When Pd6NiAg2Sn3 [C2/m] is calculated with r²SCAN (remark: doubtful: it includes the strain energy of another functional's geometry), the mixing energy relative to Pd2NiSn and Pd2AgSn in the P4/mmm structure is 10.64 meV atom⁻¹.